Simulation summary

At the r2SCAN level, a freestanding 3.05-nm-thick (110)-oriented thin film of columbium [Im3̄m] (13 ML, T = 300 K, I ∥ [11̄1̄]) (remark: not checked against measurements) shows a ballistic conductance per width (Fermi level shifted by -0.2 eV) of 62.4 G₀/nm, a ballistic conductance per width (Fermi level shifted by -0.1 eV) of 62.0 G₀/nm, a ballistic conductance per width (Fermi level shifted by +0.1 eV) of 53.9 G₀/nm and a ballistic conductance per width (Fermi level shifted by +0.2 eV) of 51.1 G₀/nm.
According to HSE06-D3(BJ)//r²SCAN+rVV10, an inhibitor layer of aniline (bound by aniline → C6H6N* + H*, opening a bond of the surface) on 2×1 reconstruction of Si(100) with one NH₂ and one H coadsorbed on each dimer and NH₂ at the same end of every dimer in a row (cell footprint 1.18 nm²) (remark: r2SCAN+rVV10 missed its lab check on layers' densities and losses; this layer may not form) has a reaction energy per added molecule (from 0 to 0.8 per nm²) of -0.74 eV, a reaction energy per added molecule (from 0.8 to 1.7 per nm²) of -0.94 eV, a reaction energy per added molecule (from 1.7 to 2.5 per nm²) of -0.64 eV and a reaction energy per added molecule (from 2.5 to 3.4 per nm²) of -0.01 eV.
At the LAK + Boltzmann transport with a constant mean free path level, PRuTa [Pnma] (after r2SCAN structural relaxation, unit cell with b < a < c) (remark: not checked against measurements) shows a transverse orbital magnetoresistance Δρ/ρ (averaged over three axes, with field times mean free path at 100 T nm) of 1.6 %, a transverse orbital magnetoresistance Δρ/ρ (averaged over three axes, with field times mean free path at 1000 T nm) of 60 %, a longitudinal orbital magnetoresistance Δρ/ρ (averaged over three axes, with field times mean free path at 100 T nm) of 0.52 % and a longitudinal orbital magnetoresistance Δρ/ρ (averaged over three axes, with field times mean free path at 1000 T nm) of 10 %.
According to r²SCAN ΔSCF on r²SCAN+rVV10 geometries, a surface Al atom (bonded to 9 Al, and to W of the adsorbate; level with the adsorbate-free surface's top heavy atom; Al-Al 2.76 to 2.86 Å, Al-adsorbate W 2.55 Å) beside reacted WF6 (split into F5W (on Al) and F (on Al)) on bare Al(111) (coverage 0.91 per nm²) (remark: its lab check passed, but had no case like this; other products may be lower) has a core-level Al 2p3/2 binding energy (from the Fermi level, calibrated to one measured line) of 72.20 eV, a core-level Al 2p3/2 binding-energy shift (relative to the substrate's own line) of -0.45 eV, an initial-state part of the Al 2p3/2 shift (relative to the substrate's own line) of -0.54 eV and a final-state (screening) part of the Al 2p3/2 shift (relative to the substrate's own line) of 0.09 eV.
According to ωB97M-V without VV10//ωB97X-D3(BJ), gaseous C2H4 (name: ethylene) has a dipole moment of 0.00 D and a mean static electronic polarizability of 4.15 Å³.
According to PBEsol + defect scattering theory, interstitial Cl in Al3Nb [I4/mmm] (D022 structure) (remark: not checked against measurements; only the initial slope, as a whole at.% may add far less; may not be converged with the cell's size; another form has nearly the same energy) has a residual resistivity in the dilute limit (averaged over directions) of 44.1 μΩ cm per at.%.
According to ωB97M(2)//PBE0-D3(BJ), the gas-phase reaction MgCp(iPr) → MgCp + iPr (remark: not checked against measurements) has a bond dissociation enthalpy at 298 K of 214.5 kJ/mol.
At the HSE06 on r²SCAN geometries level, a Ga atom (bonded to 4 O; 3.06 Å from the defect) at an O vacancy holding one H (charge -1; as H on metal; the missing O was bonded to 2 Ga and 2 Zn; nearest metals Zn at 1.3 Å, Zn at 1.6 Å, Ga at 2.3 Å, In at 2.8 Å and Ga at 3.2 Å) in InGaZnO₄ (amorphous, quench rate = 3 K/ps) (remark: such values missed their lab check; a learned potential made the glass; it may ionize in a larger cell; metals trap two of the electrons, and in HSE06 such forms are almost never as stable as charge +1; the sign means little, as η is near 1) shows a quadrupole coupling C_Q of ⁷¹Ga of -6.7 MHz.
According to PBEsol ΔSCF on r²SCAN+rVV10 geometries, an O atom (bonded to H and C, and to Si of the surface) of intact adsorbed iPrOH on adsorbate-free (111) surface of CoSi₂ with Si/Co/Si as its top three atomic layers (adsorbate coverage of 0.91 per nm²) (remark: its lab check passed, but had no case like this) has a core-level O 1s binding energy (from the Fermi level, calibrated to one measured line) of 534.02 eV.
According to rev-vdW-DF2//r²SCAN+rVV10, MoCl5 adsorbed on a full inhibitor layer of ethanol (bound by EtOH + OH* → C2H5O* + H2O; 4.7 per nm²) on a-Ta₂O₅ slab with 4.7 surface OH per nm² (cell footprint 1.27 nm²) (remark: not checked against measurements; it binds more strongly between the inhibitors; one patch of a glass that a learned potential made; the slab has a lower form) has a molecular adsorption energy (negative if bound) of -0.47 eV.
At the r²SCAN+rVV10//rev-vdW-DF2 level, the fragmentation of adsorbed SiH₃OCH₃ into CH₃O and SiH₃ adspecies on Si-terminated NbSi₂(101̄2) (remark: not checked against measurements) shows a reaction energy (each species adsorbed separately) of -0.56 eV.
According to rev-vdW-DF2//r²SCAN+rVV10, the reaction C2H5O* → C2H4 + OH* at a full inhibitor layer of ethanol (bound by EtOH + OH* → C2H5O* + H2O; 5.6 per nm²) on native copper oxide modeled as Cu₂O(100) with 5.6 bridging OH nm⁻² (cell footprint 1.43 nm²) (remark: r2SCAN+rVV10 missed its lab check on layers' densities and losses) has an activation barrier of 2.44 eV, a reaction energy (to the adsorbed products) of 0.61 eV, a reaction energy (to the separated products) of 0.85 eV and a desorption energy of the gaseous product of 0.24 eV.
At the r²SCAN+rVV10 level, H2S adsorbed on bare rutile SnO2(110) (coverage 0.78 per nm², reacted: split into SH (on Sn) and H (on O), 1 S-H bond opened) shows a nonlocal dispersion term of the adsorption energy of -0.22 eV.
At the HSE06 on r²SCAN+rVV10 geometries level, Pca2₁ ZrO₂ with 3.12% Ca on cation sites, compensated by vacancies on 1.56% of O sites ((111) film, -2% biaxial strain, Zr₃₁CaO₆₃ SQS cell, homogeneous polarization switching with polar and spacer layers interchanged) shows a calculated band gap (at the transition state) of 5.17 eV.
At the r2SCAN level, an O atom (bonded to 3 In and 1 Zn; 3.05 Å from the defect) at interstitial H (charge -1; as a hydroxyl; nearest metals Zn at 2.3 Å, Zn at 2.4 Å, Zn at 2.5 Å, In at 2.5 Å and Zn at 2.7 Å) in amorphous In-Ga-Zn-O (In:Ga:Zn = 2:1:3) (remark: not checked against measurements; a learned potential made the glass; it may ionize in a larger cell; metals trap two of the electrons, and in HSE06 such forms are almost never as stable as charge +1; includes a lasting rearrangement of the glass; without the cell's charged background, about 0.2 eV higher per unit of positive charge; with the core hole its sign may differ) shows an initial-state O 1s binding-energy shift (relative to its element's mean in the defect-free film) of -0.32 eV and an initial-state O 1s binding-energy shift (relative to the same atom without the defect) of -0.12 eV.
According to optB88-vdW//rev-vdW-DF2, atomic aluminum adsorbed as a layer on Ru(0001) (1.02 nm² of surface per periodic cell) (remark: not checked against measurements) has a mean formation energy per adsorbate (1.0 per nm², against Al(s)) of -0.88 eV, a mean formation energy per adsorbate (9.8 per nm², against Al(s)) of -1.15 eV, a mean formation energy per adsorbate (11.8 per nm², against Al(s)) of -1.15 eV, a mean formation energy per adsorbate (13.8 per nm², against Al(s)) of -1.09 eV and a mean formation energy per adsorbate (15.7 per nm², against Al(s)) of -0.98 eV.
According to HSE06 on r²SCAN geometries, an O atom (bonded to 4 In at 2.11 to 2.40 Å) in amorphous In-Ga-Zn-O (In:Ga:Zn = 4:1:1) (defect-free, melt-quenched sample 3) (remark: such values missed their lab check; a learned potential made the glass) has a quadrupole coupling C_Q of ¹⁷O of 3.10 MHz.
At the DD-RSH-CAM level, palladium at an interstitial site (Pdᵢ) in disilicon dinitride oxide [Cmc2₁] (remark: a lower state may be missing; less sure for a partly filled d or f shell; the host's gap may be too wide; this method missed its lab check) shows a transition level above valence band (+2/+1) of 0.99 eV, a transition level below conduction band (+2/+1) of 7.12 eV, a transition level above valence band (+1/0) of 3.77 eV, a transition level below conduction band (+1/0) of 4.34 eV, a transition level above valence band (0/-2) of 6.63 eV and a transition level below conduction band (0/-2) of 1.48 eV.
At the scalar-relativistic LDA level, an isolated pair of neutral Y and Tl atoms (lowest electronic state found, classical scattering by the repulsive part of the potential, by centre-of-mass energy) (remark: not checked against measurements) shows a momentum-transfer cross section (at 100 eV) of 5.57 Å², a momentum-transfer cross section (at 300 eV) of 3.54 Å², a momentum-transfer cross section (at 1000 eV) of 2.03 Å² and a momentum-transfer cross section (at 3000 eV) of 1.12 Å².
At the r²SCAN with HSE06 band edges level, nitrogen at an interstitial site (Nᵢ) in bixbyite diindium trioxide [Ia3̄] (remark: a lower state may be missing; an unsure finite-size correction; the host's gap may be too narrow) shows a transition level above valence band (+3/+2) of 0.90 eV and a transition level below conduction band (+3/+2) of 1.71 eV.
At the r²SCAN + T-matrix and Boltzmann transport level, zirconium replacing indium (ZrIn) in indium monoarsenide (1E20 defects/cc, defect charge +1, free-carrier scattering off) (remark: this method missed its lab check on dopants that give free carriers; the defect's scattering is probably a little low; the host's gap nearly or wholly closes in this functional) shows a mean phonon-defect scattering rate from the force-constant change alone (0.5 THz) of 0.15 ns⁻¹, a mean phonon-defect scattering rate from the force-constant change alone (1 THz) of 4.8 ns⁻¹, a mean phonon-defect scattering rate from the force-constant change alone (1.5 THz) of 32 ns⁻¹ and a mean phonon-defect scattering rate from the force-constant change alone (2 THz) of 36 ns⁻¹.
According to r2SCAN, the Σ17 (223)/[11̄0] symmetric tilt GB in B1-TiC (remark: not checked against measurements; a lower structure may exist) has a work of separation of 5.25 J/m².
At the ωB97M-V//ωB97X-D3(BJ) level, the gas-phase dissociative ionization e⁻ + CaI2 → CaI⁺ + I + 2 e⁻ (remark: not checked against measurements) shows a thermochemical threshold energy at 0 K of 9.58 eV.
According to RPBE//rev-vdW-DF2, the reaction WO2(C2H5)Cl* → WO2(C2H4)Cl* + H* on W(110) (remark: this method puts whole depositions too far uphill) has a reaction energy (each species adsorbed separately) of -0.19 eV.
According to PBE0-D3(BJ), gaseous CF2Cl2 has a C-F distance (centre to ligand) of 1.327 Å, a C-Cl distance (centre to ligand) of 1.758 Å, an intrinsic atomic orbital charge on the central C of 0.59 e and a Bader charge on the central C of 1.56 e.
At the r²SCAN+rVV10 level, a regular Si-O bond near the interface of SiO2 on the polar faces of GaN (1.3 Å into the amorphous SiO2 from interface 1, the Ga face, (0001), of GaN against SiO2, total charge 0, reaction: Si-O + H2O → Si-OH + H-O) (remark: one path at one site in one model; an end point may not be fully relaxed; the products have a lower arrangement; not checked against measurements) shows a reaction energy (final less initial state) of 0.24 eV.
At the transition-state theory on RPBE//r²SCAN+rVV10 level, the etch step (*N)3Si(NH2) + HF(g) + NH3(g) → (*N)3SiF + NH3(g) + NH3(g) (HF replacing NH2, with NH3 as the proton's relay) on amorphous Si₃N₄ surface terminated with 4.3 NH₂ and 4.3 NH per nm² (Si center with Si-N distances of 1.72, 1.75, 1.77 and 1.77 Å before reaction, 1.72 Å bond cleaved, 1.16 nm² simulation cell) (remark: r2SCAN+rVV10 missed its lab check on barriers; a lower adsorbed state, with the proton already passed, may exist; a proton is already shared or passed in the adsorbed state; its edge-sharing tetrahedra may be unusually reactive; one patch of a glass that a learned potential made; one site of one small amorphous model; the surface is metastable, as it has a lower form) shows a log10 of the rate constant of crossing the barrier in s⁻¹ (from the adsorbed state, 25 °C) of -8.0, a log10 of the rate constant of crossing the barrier in s⁻¹ (from the adsorbed state, 250 °C) of 0.7 and a log10 of the rate constant of crossing the barrier in s⁻¹ (from the adsorbed state, 600 °C) of 5.4.
At the r²SCAN+rVV10 level, N* on clean Rh(111) (1.01 adsorbates per nm²) shows a deformation energy of the surface of 0.24 eV, an interaction energy of the deformed adsorbate and surface of -5.59 eV, a nonlocal dispersion term of the adsorption energy of -0.12 eV, a zero-point energy change on adsorption of 0.09 eV and a highest harmonic wavenumber of the adsorbate of 533 cm-1.
According to transition-state theory on rev-vdW-DF2//r²SCAN+rVV10, the etch step (*CH2)2(*O)SiF + HF(g) → (*CH2)2SiF2 + *OH (HF breaking the Si-O back bond; CH2 in place of two of the site's O neighbours) on α-cristobalite SiO2(101) with 4.9 single silanols per nm² (1.63 nm² cell) (remark: r2SCAN+rVV10 missed its lab check on barriers) has a log10 of the rate of crossing the barrier in s⁻¹ (from the gas at 1 Torr, per free site, 250 °C) of -8.4, a log10 of the rate of crossing the barrier in s⁻¹ (from the gas at 1 Torr, per free site, 600 °C) of -4.0, a log10 of the rate constant of crossing the barrier in s⁻¹ (from the adsorbed state, 25 °C) of -16.4, a log10 of the rate constant of crossing the barrier in s⁻¹ (from the adsorbed state, 250 °C) of -4.2 and a log10 of the rate constant of crossing the barrier in s⁻¹ (from the adsorbed state, 600 °C) of 2.3.
According to r2SCAN, an O atom (bonded to 4 Zn at 1.91 to 2.04 Å) in amorphous ternary oxide containing gallium and zinc in a mole ratio of 1 to 5 (defect-free, melt-quenched sample 2) (remark: such values missed their lab check; a learned potential made the glass) has a quadrupole coupling C_Q of ¹⁷O of 2.11 MHz and a field-gradient asymmetry η of 0.38.
According to PBEsol + Landauer transport, Sc-decorated Σ3 (111)[11̄0] STGB of BCC Mo (on Mo sites, solute coverage 5.82 atoms/nm²) (remark: the same calculation in r2SCAN missed its lab check on pure metals' clean boundaries; may not be converged) has a specific resistance added to the clean boundary's of 0.543 fΩ m², a specific resistance of 1.32 fΩ m², a mean electron reflection probability of 62.2 % and a Landauer conductance per area of 0.4725 ×10¹⁵ S/m².
According to ωB97M-V/C-PCM//B3LYP-D4 with no outer waters and a literature proton hydration energy, H⁺ dissociation from aqueous [Si(C₄H₄O₆)(OH)₃]⁻ to form [Si(C₄H₃O₆)(OH)₃]²⁻ (ligand, in any protonation state: L-tartrate) (remark: the same calculation in ωB97M-V/SMD missed its lab check) has a pKa at 25 °C of 4.8.